* reaction 9 W(s) + WH2Cp2(g) → 10 WC(s) + 6 H2(g): rev-vdW-DF2 (remark: this method missed its lab check, putting depositions too far uphill) ΔE_rxn (electronic) -6.65 eV, ΔG_rxn (200 °C, each gas at 1 bar) -10.30 eV, ΔG_rxn (300 °C, each gas at 1 bar) -10.79 eV, ΔG_rxn (400 °C, each gas at 1 bar) -11.28 eV
* reaction Zr(CH3)2Cp2(g) + 2/3 Si3H8(g) → ZrSi2(s) + CpH(g) + 7/2 C2H4(g) + 2/3 H2(g): r²SCAN+rVV10//rev-vdW-DF2 (remark: this method missed its lab check, putting depositions too far uphill) ΔE_rxn (electronic) 1.24 eV, ΔG_rxn (200 °C, each gas at 1 bar) -0.92 eV, ΔG_rxn (300 °C, each gas at 1 bar) -1.39 eV, ΔG_rxn (400 °C, each gas at 1 bar) -1.84 eV